compound  space group  case  method  remark  result
α-cristobalite SiO2(101) with 4.9 single silanols per nm²  -  band of the Hf-Cl stretch of Cl bonded to Hf (one mode per cell) at the reacting site after the step O-HfCl3* + H2O → O-HfCl2(OH)* + HCl (earlier: HfCl4 binds at O-H and loses Cl as HCl), 1.6 nm² cell  r2SCAN+rVV10  the product may have lower forms; less sure, as it couples to atoms that were held  proportion of the band due to the named motion 77 %
one adsorbed Ir atom at a B-type step (triangular, {111}-like step face) on Ir(111)  -  -  transition-state theory on RPBE with r2SCAN+rVV10's prefactor  the same calculation in r2SCAN+rVV10 missed its lab check on barriers  periphery-diffusion hopping rate per path along the foot of the step at 25 °C 0.0016 s⁻¹; periphery-diffusion hopping rate per path along the foot of the step at 100 °C 1.6 s⁻¹; periphery-diffusion hopping rate per path along the foot of the step at 250 °C 4000 s⁻¹; periphery-diffusion hopping rate per path along the foot of the step at 400 °C 310000 s⁻¹
alpha-gallia  R-3c, No. 167  point defect Co_{i}  r2SCAN with HSE06 band edges  a lower state may be missing; less sure for a partly filled d or f shell; an unsure finite-size correction; the carriers may be the host's own; a charge may not be stable; the host's gap may be too narrow  ε(+4/+3) − Ev 0.35 eV; Ec − ε(+4/+3) 4.29 eV
ordered Hf0.5Zr0.5O2  Pc, No. 7  (H_{i} + O_{i}) complex, polar orthorhombic phase, Hf and Zr in alternate (001) planes, charge 0, spin 1/2, about C1 symmetry, nucleus: Hf with 8 O at 2.10 to 2.64 Å, 2.13 Å from the atom with the most spin  DD-PBE0 on HSE06 geometries  this charge is never the stable one; the isotropic part lacks core polarization  isotropic hyperfine coupling constant of ¹⁷⁷Hf -11.7 MHz; ¹⁷⁷Hf anisotropic hyperfine parameter b (A∥ = a + 2b) 0.59 MHz
HfSi (hafnium monosilicide)  Pnma, No. 62  point defect Si_{Hf}  LAK + defect scattering theory  not checked against measurements; only the initial slope, as a whole at.% may add far less; spin-orbit coupling would change it  orientationally averaged specific residual resistivity (dilute limit) 50.0 μΩ cm per at.%
gas-phase reaction Hf(MeCp)(NEtMe)3 → Hf(MeCp)(NEtMe)2 + NEtMe  -  -  a collision-limit estimate on PBE0-D3(BJ)  not checked against measurements  log10 of an upper bound on the high-pressure rate constant in s⁻¹ at 200 °C -18.4; log10 of an upper bound on the high-pressure rate constant in s⁻¹ at 300 °C -11.5; log10 of an upper bound on the high-pressure rate constant in s⁻¹ at 400 °C -6.8
reaction MoCpN* → Mo(Cp)* + N* on Mo(111)  -  -  optB88-vdW//rev-vdW-DF2  the same calculation in rev-vdW-DF2 missed its lab check  energy barrier for the surface reaction from the adsorbed initial state 0.81 eV
H3PO4 attack on a Ge(OH)F2-OGe(OH)3 cluster representing GeO2 with Ge–O bond rupture in aqueous medium  -  3 further explicit waters, etchant at 1 mol/L, associative path  r2SCAN-D4/SMD//B3LYP-D4  this method missed its lab check  ΔG‡ at 25 °C (maximum rise in G from the reactants or any prior on- or off-path minimum) 33.3 kJ mol⁻¹; log10 of the pseudo-first-order Eyring rate constant per bond in s⁻¹ at 25 °C and 1 mol/L etchant 7.0